Calculated properties

Compound, Space group, Case, Functional, Remark, Result
Nb adatom on W(100), -, -, PBEsol, the same calculation in r2SCAN+rVV10 missed its lab check on metal adatoms, "adatom adsorption energy E_ads (gas-phase atom as zero, negative if bound) -8.105 eV"
surface reaction Hf(NH3)F_ads → HfF_ads + NH3_ads at the Hf/N-terminated (100) surface of HfN, -, -, r2SCAN+rVV10//rev-vdW-DF2, this method puts whole depositions too far uphill, ΔE_r (each adsorbed species calculated separately) 0.02 eV
hexagonal La2O3, P-3m1, "Zn on La's site, charge -2, spin 1/2, about Cs symmetry, nucleus: La with 7 O at 2.39 to 2.73 Å, 5.54 Å from the atom with the most spin", DD-PBE0 on HSE06 geometries, this charge is never the stable one, net spin within the atom's Voronoi cell 0.003 electrons
interstitial O in amorphous In-Ga-Zn oxide (In:Ga:Zn = 1:3:2), -, "at a site where it rests at charge 0 as a peroxide ion, with O bonded to Ga at 1.94 Å, Ga at 2.12 Å, and O bonded to Zn at 2.02 Å, Ga at 2.16 Å, Zn at 2.19 Å", HISS, "a learned potential made the glass; not checked against measurements, and a related check on crystals missed; one site in one model", E_CBM - E(0/2-) 2.11 eV; E(0/2-) - E_VBM 1.59 eV
gaseous Ru(cod)(CO)3, -, "name: tricarbonyl(1,5-cyclooctadiene)ruthenium", G0W0@ωB97X-D3(BJ)//ωB97X-D3(BJ), not checked against measurements, "binding energy of occupied level 1, counted from the highest, with levels of like energy grouped 7.5 eV; binding energy of occupied level 2, counted from the highest, with levels of like energy grouped 8.1 eV; binding energy of occupied level 3, counted from the highest, with levels of like energy grouped 9.1 eV; binding energy of occupied level 4, counted from the highest, with levels of like energy grouped 9.4 eV; binding energy of occupied level 5, counted from the highest, with levels of like energy grouped 9.7 eV; binding energy of occupied level 6, counted from the highest, with levels of like energy grouped 10.1 eV"
inward migration of C at the ZrSi2(021) surface with Si termination, -, "axis convention c < a < b, 1.6 atoms/nm² of C, most stable adsorption site to most stable site at depth ≤ 2.58 Å", r2SCAN+rVV10 on rescaled rev-vdW-DF2 geometries, not checked against measurements, overall activation barrier E_a (not ZPE-corrected) 1.89 eV
reaction Ru(dmbd)(CO)3* → Ru(dmbd)(CO)2* + CO* on Ru(0001) precovered with 3.8 CO per nm², -, "1.59 nm² cell, dmbd: 2,3-dimethylbutadiene", harmonic transition-state theory on rev-vdW-DF2, "this method missed its lab check on clean surfaces' barriers; may be too fast, as any rise to the separated fragments isn't counted", "log10 of the reactive sticking coefficient at 300 °C, neglecting site blocking by the layer 0.0"
gas-phase oxidative addition Pt(CH3)2(cod) + CH3CH2I → Pt(C2H5)(CH3)2(cod)I, -, "cod: 1,5-cyclooctadiene", ωB97X-D3(BJ), -, Hirshfeld charge at the Pt center of the product 0.47 e
alpha-cristobalite SiO2 (101) surface carrying 4.9 × 10¹⁴ single silanols/cm², -, "band of the symmetric C-H stretch of CH3 bonded to Hf (one mode per cell) at the reacting site after the step O-H* + Hf(MeCp)2Me(OMe) → O-Hf(MeCp)2Me* + MeOH, computational cell 1.6 nm² in area", PBEsol, "not checked against measurements; the product may have lower forms; rough, from few k-points", "integrated IR absorption intensity per cell, summed over both in-plane polarisations 36 km/mol"
adsorbate-free Rh(111), -, "band of the antisymmetric Rh-C stretch of C bonded to O and three Rh (mixed with the skeletal bend at C bonded to O and three Rh; skeletal bend at Rh bonded to C and 9 Rh; 2 modes per cell) at the reacting site after the step CoCp(CO)2 → Co(C5H5)(CO)* + CO*, computational cell 1.0 nm² in area", r2SCAN+rVV10, not checked against measurements; the product may have lower forms, surface-normal component of the infrared intensity per cell 0.0 km/mol
"In-Ga-Zn oxide (amorphous, 10:1:1 metal atomic ratio)", -, "O atom (bonded to 3 In and 1 Zn; 3.17 Å from the defect) at an O vacancy (charge +2; the missing O was bonded to 2 In and 2 Zn; nearest metals Zn at 2.2 Å, In at 2.3 Å, In at 2.5 Å, Zn at 2.5 Å and In at 3.4 Å)", LAK on r2SCAN geometries, such values missed their lab check; a learned potential made the glass, ¹⁷O quadrupolar coupling constant C_Q -1.54 MHz
"OH/NH-terminated β-Si3N4(0001) (6.0 OH/nm², 6.0 NH/nm²)", -, "etch step (*N)2(*NH)Si(OH) + HF(g) + NH3(g) → (*N)2SiF(OH)···*NH2 + NH3(g) (HF adding across the Si-N back bond (to *NH), with NH3 as the proton's relay), simulation box with 1.50 nm² in-plane area", HSE06-D3(BJ)//r2SCAN+rVV10 with a ωB97M-V cluster correction, "r2SCAN+rVV10 missed its lab check on barriers; a higher saddle may lie on the way; a lower path may exist; the saddle covers only a later part of the step; the saddle covers only part of the step; the surface is metastable, as it has a lower form", ΔE‡_rev (from an intermediate) 0.91 eV